Simulation summary

AgAs₃ in R3̄m, no. 166
functional: DFT-r2SCAN
density of states within about 0.2 eV of the Fermi level: 0.470 states/eV per atom
mean Fermi velocity: 8.995 10⁵ m/s

Pt₃Cd in Pm3̄m, no. 221
functional: DFT-r2SCAN
density of states within about 0.2 eV of the Fermi level: 0.940 states/eV per atom

SrMg₂Si₂ in I4/mmm, no. 139, on the lattice of BaMg2Si2
functional: DFT-r2SCAN
density of states within about 0.2 eV of the Fermi level: 0.205 states/eV per atom
Drude plasma energy (in the basal plane): 2.417 eV
Drude plasma energy (along c): 2.590 eV
resistivity times mean free path, ρλ (in the basal plane): 45.76 10⁻¹⁶ Ω m²

CoNiCu in P3m1, no. 156
functional: DFT-HSE06
density of states within about 0.2 eV of the Fermi level: 0.375 states/eV per atom
spin polarisation near the Fermi level: -41.64 %
largest spin moment on one atom: 2.167 μB

RuWP₂ in P6₃/mmc, no. 194
functional: r2SCAN+rVV10
density of states within about 0.2 eV of the Fermi level: 0.433 states/eV per atom

YAgZn₂ in Fm3̄m, no. 225
functional: DFT-HSE06
density of states within about 0.2 eV of the Fermi level: 0.326 states/eV per atom
mean Fermi velocity: 7.124 10⁵ m/s

Cs₂BaPtO₄ in I4̄m2, no. 119
functional: DFT-PBEsol
density of states within about 0.2 eV of the Fermi level: 1.266 states/eV per atom

Ba₄As in Pm3̄m, no. 221
functional: HISS+SOC
density of states within about 0.2 eV of the Fermi level: 0.981 states/eV per atom

Sc₂CSb in P6₃/mmc, no. 194, on the lattice of Ti2CSb
functional: rev-vdW-DF2
density of states within about 0.2 eV of the Fermi level: 0.244 states/eV per atom

NiAs-type RhBi
functional: DFT-PBEsol
density of states within about 0.2 eV of the Fermi level: 0.611 states/eV per atom
mean Fermi velocity: 6.325 10⁵ m/s
shear modulus (Hill average): 48.00 GPa
Young's modulus (Hill average): 128.4 GPa
elastic constant C11: 177.3 GPa
elastic constant C12: 113.8 GPa

La₂Cu₂I in P6̄m2, no. 187
functional: DFT-PBEsol
density of states within about 0.2 eV of the Fermi level: 0.785 states/eV per atom
Drude plasma energy (mean over directions): 2.758 eV
Drude plasma energy (in the basal plane): 3.213 eV
resistivity times mean free path, ρλ (mean over directions): 21.42 10⁻¹⁶ Ω m²
resistivity times mean free path, ρλ (in the basal plane): 16.12 10⁻¹⁶ Ω m²

YCo2P2 in I4/mmm, -1.6% biaxial strain in the (100) plane
functional: DFT-HSE06
density of states within about 0.2 eV of the Fermi level: 0.206 states/eV per atom
spin polarisation near the Fermi level: 12.33 %
largest spin moment on one atom: 1.025 μB
energy relative to the unstrained cell: 8.477 meV/atom
mean in-plane stress, positive in tension: -6.406 GPa

SrPd in R3̄m, no. 166
functional: HISS+SOC
density of states within about 0.2 eV of the Fermi level: 0.452 states/eV per atom

In₃Au₄Zn in P4/mmm, no. 123
functional: DFT-HSE06
density of states within about 0.2 eV of the Fermi level: 0.341 states/eV per atom

ordered NbSe₀.₇₅S₀.₂₅ in P6̄m2, no. 187
functional: DFT-r2SCAN
remark: doubtful: the average over energy may be far from the value at the Fermi level itself, and can even change the other way
density of states within about 0.2 eV of the Fermi level: 0.496 states/eV per atom

MgPt₄AgSb in P4/mmm, no. 123
functional: DFT-HSE06
density of states within about 0.2 eV of the Fermi level: 0.188 states/eV per atom
shear modulus (Hill average): 57.86 GPa
Young's modulus (Hill average): 155.4 GPa
elastic constant C11: 222.9 GPa
elastic constant C12: 144.1 GPa
elastic constant C13: 134.9 GPa